First-principles data

Crystal  Functional  Remark  Result
the reaction RuI2* → RuI* + I* on Ru(0001)  harmonic transition-state theory on optB88-vdW//rev-vdW-DF2  the same calculation in rev-vdW-DF2 missed its lab check on barriers  log10 of the rate constant of the forward reaction in s⁻¹ at 200 °C 11.7; log10 of the rate constant of the forward reaction in s⁻¹ at 300 °C 11.8; log10 of the rate constant of the forward reaction in s⁻¹ at 400 °C 11.9
surface reaction CH3C(CH2)CH2_ads → CH3C(CH)CH2_ads + H_ads on single-crystal Mo(110)  harmonic transition-state theory on rev-vdW-DF2  this method missed its lab check on barriers  log10 of the rate constant of the forward reaction in s⁻¹ at 200 °C 9.1; log10 of the rate constant of the forward reaction in s⁻¹ at 300 °C 9.9; log10 of the rate constant of the forward reaction in s⁻¹ at 400 °C 10.5; log10 of the reverse rate constant in s⁻¹ at 300 °C, per site at unit coverages 5.8